Crystal & Space group & Case & Functional & Remark & Result \\
\hline
Ge–Ge bond scission in Ge(OH)3-GeH3 (Ge cluster model) by aqueous HF2⁻ in the presence of NH4⁺ & - & 3 extra waters included explicitly, relative to the preassociated etchant at 1 M, direct path without adduct, other than the lowest found & ωB97M-V/SMD//B3LYP-D4 & this method missed its lab check; ωB97M-V's barriers for Ge and SiGe are far above those from measured etch rates & maximum Gibbs energy rise from the reactants or any minimum to a later transition state at 25 °C 151.0 kJ mol⁻¹ \\
In-Zn-O in the amorphous phase (In:Zn at. ratio 1:3) & - & In atom (neighbours O at 2.07, 2.08, 2.17, 2.23 and 2.24 Å; nearest metal Zn at 3.08 Å; 3.94 Å from the defect) at an O vacancy (charge +2; the missing O was bonded to 3 In and 1 Zn; nearest metals In at 2.0 Å, Zn at 2.3 Å, In at 2.4 Å, In at 2.7 Å and In at 3.5 Å) & LAK ΔSCF on r²SCAN geometries & not checked against measurements; a learned potential made the glass; includes a lasting rearrangement of the glass; without the cell's charged background, about 0.2 eV higher per unit of positive charge & core-electron binding energy shift ΔCEBE of In 3d from the In mean in the defect-free film 0.00 eV \\
GeO2-covered Ge(001) & - & Ge atom (bonded to 4 O at 1.72 to 1.74 Å; 4.9 Å into the amorphous GeO2 from the interface) in a stack & HSE06 ΔSCF & atoms' shifts narrowly missed their lab check; one small model of the interface; includes this model's interface dipole & core-level shift (CLS) of Ge 2p from its mean binding energy at interior sites of the germanium layer 2.23 eV \\
monoclinic gallium oxide & - & beryllium–sulfur defect pair (BeGa–SO), charge 0, spin 1/2, on the Ga site with 4 O at a mean 1.84 Å and the O site with 3 Ga at a mean 1.91 Å, about Cs symmetry, nucleus: O with 3 Ga at 1.84 to 1.93 Å, 3.07 Å from the atom with the most spin, mean of 2 alike & hybrid DFT (HSE06) & this charge is never the stable one & ¹⁷O HFC principal value Aii (lowest in magnitude) -3.19 MHz; intermediate-magnitude principal value of the ¹⁷O hyperfine tensor -3.26 MHz; ¹⁷O A-tensor eigenvalue of largest magnitude -12.5 MHz; core-polarization contribution to the ¹⁷O isotropic hyperfine coupling constant 2.27 MHz \\
vacancy-compensated Ca-doped Pca2₁ Hf0.5Zr0.5O2, Ca on 6.25% of cation sites and vacancies on 3.12% of O sites & - & Hf15Zr15Ca2O62 SQS (one configuration), (111) film strained biaxially by 0%, collective polarization reversal with role reversal of polar and spacer layers & r²SCAN+rVV10 & - & mean anion displacement relative to the cations 0.497 Å; average dynamical charge per anion along the switching path -1.97 e \\
PtAl2 & Fm-3m & free-standing 0.21 nm thick (110) film, 1 atomic layer & PBEsol on rescaled r²SCAN geometries & this method missed its lab check on elements' work functions & work function Φ 4.48 eV \\
Al(CH3)3* → Al(CH3)2* + CH3* over IrAl(110) terminated by Al and Ir, PF3 precoverage 2.9 nm⁻² & - & lateral cell area: 1.02 nm² & optB88-vdW//rev-vdW-DF2 & the same calculation in rev-vdW-DF2 missed its lab check on clean surfaces' barriers; a bond is so stretched that an adsorbate may be little more than its pieces; an adsorbed state may be short-lived; no saddle, as the path falls straight to the products & activation energy along the proposed path, from the adsorbed reactant 0.13 eV \\
Ga dangling bond (backed by two As and one O) with added OH near the interface of Al2O3 on Ga-terminated GaAs(001) & - & 0.5 Å from interface 2 on the GaAs side, bottom cation-terminated GaAs(001) surface in contact with Al2O3 & HISS & one site in one model; the site was built around H, so may be tight; a lower structure may be missing; not checked against measurements & ΔE of passivation with O2 and H2 molecular references at EF = E_midgap(GaAs), negative = exothermic -3.83 eV; passivation energy ΔE_pass with H2O as precursor and 1/2 H2 as by-product (negative = exothermic), EF at midgap of GaAs -1.08 eV \\
Ta4N5 & I4/m, #87 & rhenium dopant on a tantalum site (ReTa) & RPBE on r²SCAN geometries & not checked against measurements & defect formation energy of dissolved Re, chemical potentials fixed by bulk Re and bulk Ta 3.29 eV \\
a single Ni adatom on TiN(111), with a full layer of O in the places of the next N & - & - & rev-vdW-DF2 & the same calculation in r2SCAN+rVV10 missed its lab check on metal adatoms; the program warned about an electronic state; an idealized termination & energy of adsorption from the free atom (negative for stable adsorption) -2.827 eV \\
hexagonal La2O3 & P-3m1 & Co on La's site, charge +2, spin 3, about Cs symmetry, nucleus: Co with 4 O at 1.79 to 1.84 Å, part of the defect and with the most spin & PBEsol on HSE06 geometries & a lower, rearranged state exists; not a gapped ground state in this method & net unpaired spin inside the atomic Voronoi polyhedron 3.009 electrons \\
In-Ga-O in the amorphous phase (In:Ga at. ratio 1:5) & - & O atom (bonded to 1 In and 2 Ga; 2.69 Å from the defect) at an O vacancy holding one H (charge -1; as H on metal; the missing O was bonded to 1 In and 2 Ga; nearest metals Ga at 1.6 Å, Ga at 2.0 Å, In at 2.2 Å, Ga at 3.3 Å and Ga at 3.3 Å) & DFT (r2SCAN) & not checked against measurements; a learned potential made the glass; metals trap two of the electrons, and in HSE06 such forms are almost never as stable as charge +1; without the cell's charged background, about 0.2 eV higher per unit of positive charge; with the core hole its sign may differ & initial-state O 1s core-level shift (CLS) from the mean O binding energy in the defect-free film -0.56 eV; initial-state oxygen 1s core-electron binding energy minus that of the same atom without the defect 0.00 eV \\
SiF(CH3)3(ads) → Si(CH3)3(ads) + F(ads) on the Pt(111) surface & - & - & RPBE//rev-vdW-DF2 & the reactant is unbound in this method, so this means little & activation barrier relative to the adsorbed reactant 1.82 eV \\
gaseous Hf(OEt)3 & - & name: triethoxohafnium & binary-encounter-Bethe (BEB) theory on G0W0 levels//ωB97X-D3(BJ) & not checked against measurements & k_ion (Maxwellian electrons, kBT = 2 eV) 1.6e-15 m³/s; k_ion (Maxwellian electrons, kBT = 3 eV) 8.4e-15 m³/s; k_ion (Maxwellian electrons, kBT = 5 eV) 4.4e-14 m³/s; k_ion (Maxwellian electrons, kBT = 10 eV) 2e-13 m³/s \\
gas-phase ligand-exchange reaction WBr5 + SiH2Cl2 → WHBr4 + SiHBrCl2 & - & - & ωB97M-V//ωB97X-D3(BJ) & - & Eckart transmission coefficient for the highest-energy transition state at 100 °C 1; Eckart transmission coefficient for the highest-energy transition state at 200 °C 1; Eckart transmission coefficient for the highest-energy transition state at 300 °C 1; Eckart transmission coefficient for the highest-energy transition state at 400 °C 1 \\
reaction CoCp(CO)2* → Co(cyclo[CCHCHCHCH])(CO)2* + H* on Co/Si-terminated CoSi(100) precovered with 14.1 Si per nm² & - & lateral cell area: 1.56 nm² & optB88-vdW//rev-vdW-DF2 & the same calculation in rev-vdW-DF2 missed its lab check on clean surfaces' barriers; the barrier may be too high, as the path starts above the reactants' lowest state; the surface itself rearranges & apparent activation energy relative to the gas-phase reactant 0.02 eV \\
decomposition SiICH3* → CH3* + SiI* on MoSi2(110) (tetragonal, Mo/Si-terminated) & - & - & RPBE//rev-vdW-DF2 & not checked against measurements & reaction energy relative to isolated adsorbed species, without coadsorbate interactions 0.49 eV \\
O in a subsurface interstitial site of stepped Ru(10-15) & - & weakest-bound of 5 O_ads per cell (4.9 nm⁻²) taken to its lowest-energy O_sub site ≤ 2.15 Å deep, the rest remaining O_ads & RPBE on rescaled rev-vdW-DF2 geometries & the same calculation in rev-vdW-DF2 missed its lab check on pure metals & relative energy vs. surface O 2.12 eV \\
am-SiO2 with 4.1 F per nm² of surface & - & etch step (*O)SiF3 + CF3(g) → *OCF3 + SiF3(g) (CF3• breaking the last Si-O back bond, from the O side; once the site has reacted with 1 HF), initial Si site coordination: 3 F at 1.56/1.56/1.57 Å + 1 O at 1.60 Å, A_cell = 1.45 nm² & ωB97M-V//r²SCAN+rVV10 & not checked against measurements; one patch of a glass that a learned potential made; one site of one small amorphous model; the surface is metastable, as it has a lower form & reactant adsorption energy before reaction (negative means binding) -0.18 eV; reaction energy from the separated reactants to the separated products 1.45 eV; ΔE from separated reactants to adsorbed products, prior to desorption 1.66 eV \\
fluorinated wurtzite ZnO(10-10), with 11.9 F per nm² & - & ligand transfer F* + AlCl(CH3)2 → CH3* + AlFCl(CH3), which hands CH3 to a top Zn atom (originally bonded to 4 F and 1 O), 1.34 nm² cell & rev-vdW-DF2//r²SCAN+rVV10 & r2SCAN+rVV10 missed its lab check on barriers; a higher saddle may lie on the way; a lower path may exist; a more strongly bound state lies off this path; the surface is metastable, as it has a lower form & largest cumulative energy rise from any state to a later one on the reaction and desorption pathway 1.58 eV \\
TaN (tantalum nitride) & P-6m2, #187 & brittle cleavage on a (10-10) plane containing an interstitial carbon layer, WC-type, C at 2.95 atoms/nm² (1 per 4 primitive cells of the plane), neutral cell, cleavage between planes 1.70 Å apart, N outermost on one fracture face and Ta on the other & r²SCAN+rVV10 on r²SCAN geometries & not checked against measurements; r2SCAN probably overstates the clean faces' magnetism; the clean faces are a reconstruction, which may need heat to form & change in relaxed work of separation per C atom (bulk-to-surface segregation energy, negative if embrittling) -2.64 eV; relative change in relaxed work of separation with respect to the pure crystal -25.3 %; relaxed cleavage energy (sum over both faces) 3.69 J/m² \\
Pd (palladium) & Fm-3m, #225 & Ar bound to a monovacancy, nearest neighbors of Ar: 12 Pd & DFT (r2SCAN) & run without spin, though r2SCAN would give the crystal moments; rough, from a coarse k-mesh & defect relaxation volume 8.7 Å³ \\
4H-silicon carbide & - & arsenic–beryllium defect pair (AsSi–BeSi), 4H polytype, charge -1, on the Si site with 4 C at 1.89 to 1.90 Å, atom: C with 2 Si at 1.86 Å, 1 As at 1.88 Å and 1 Be at 1.91 Å, 1.9 Å from the defect & HSE06 ΔSCF on r²SCAN geometries & such values missed their lab check & carbon 1s core-electron binding energy minus its value at the same site in the defect-free lattice -0.52 eV; ΔEB(C 1s) relative to the perfect-crystal C site average -0.49 eV \\
NbCl5* scission to NbCl4* + Cl* on Si-terminated NbSi2 (10-12) precovered by 7.8 Cl nm⁻² & - & lateral cell area: 1.53 nm² & r²SCAN+rVV10//rev-vdW-DF2 & the same calculation in rev-vdW-DF2 missed its lab check on clean surfaces' barriers; the layer has a lower arrangement that the search missed; the saddle has no imaginary mode on a rigid slab; the surface itself rearranges; the layer rearranges into a higher form than its reference, and a lower one may exist; it binds differently on the clean surface & transition-state energy relative to that on the clean surface, both referenced to the gas phase 4.60 eV \\